DFT results

Task: estimate the PBEsol result for MoCoPt<sub>2</sub> (Cmcm).
Answer: energy of formation -0.21 eV/atom

Task: estimate the B3LYP result for Na3CuAgAuC6 (Cm).
Answer: transverse speed of sound in a polycrystal 2.304 km/s and elastic Debye temperature 286.0 K

Task: estimate the HSE06 result for K2AlTlI6 (R3).
Answer: theoretical band gap 2.64 eV

Task: estimate the LDA (VWN) result for Zr<sub>3</sub>Ti<sub>3</sub>Sn<sub>2</sub>P (P-62m).
Answer: density of states within about 0.2 eV of the Fermi level 0.411 states/eV per atom

Q: What does r2SCAN give for AgAuSnO<sub>2</sub> (C2/c)?
A: The energy of formation is -0.64 eV/atom.

Task: estimate the PBEsol result for Nb<sub>2</sub>MoRu<sub>9</sub> (P-3m1).
Answer: longitudinal speed of sound in a polycrystal 6.609 km/s, transverse speed of sound in a polycrystal 3.626 km/s and elastic Debye temperature 497.9 K

Q: What does DD-r2SCANH give for Rb2PtBr6 (Fm-3m) (on the lattice of Rb2PtCl6)?
A: The theoretical smallest direct gap is 2.647 eV.

Task: estimate the HSE06 result for Mn<sub>4</sub>Pt<sub>3</sub>Ni (P4/mmm) (fixed Mn<sub>4</sub>Co<sub>3</sub>Ni cell).
Answer: net moment 2.41 μB/atom

Task: estimate the PET-MAD-S 1.6 (machine-learned potential) result for Sn<sub>2</sub>CGe (P6<sub>3</sub>mc).
Answer: volume 21.9 Å³/atom

Q: What does HSE06 give for Mg<sub>5</sub>CdZn<sub>2</sub>O<sub>8</sub> (P4/mmm) (P = 10 GPa)?
A: The volume is 9.5 Å³/atom.

Q: What does SevenNet-l3i5+D3(BJ) (machine-learned potential) give for Sr<sub>2</sub>ZnBi<sub>2</sub> (Cmc2<sub>1</sub>) (remark: doubtful: it relaxed to a cell whose proportions differ from the given one's by over 8%)?
A: The energy of formation is -0.67 eV/atom.

Task: estimate the Stillinger-Weber (force field) result for HgZn<sub>4</sub>Te<sub>5</sub> (R3m) (+1.5% [1-100] uniaxial strain).
Answer: volume 29.5 Å³/atom

Task: estimate the SCAN+rVV10 result for ScSiTe<sub>3</sub> (P-31m).
Answer: hole mass (harmonic mean over directions) 0.301 m_e

When Ar (fcc, Fm-3m) at ambient pressure is measured, the band gap is 14.2 eV.
Q: What does HSE06+D3 give for Ar (Pm-3n) (at 6 GPa)?
A: The theoretical band gap is 10.51 eV.

Q: What does r2SCAN+D4 give for Ba<sub>2</sub>CuAu (P6<sub>3</sub>/mmc) (+1.5% [1-100] uniaxial strain)?
A: The density of states within about 0.2 eV of the Fermi level is 0.646 states/eV per atom, the energy relative to the unstrained cell is 0.935 meV/atom and the uniaxial stress, positive in tension is 0.533 GPa.

Task: estimate the HISS result for GaAl<sub>3</sub>P<sub>3</sub>Sb (Cm) (-2% [010] uniaxial strain).
Answer: volume 22.0 Å³/atom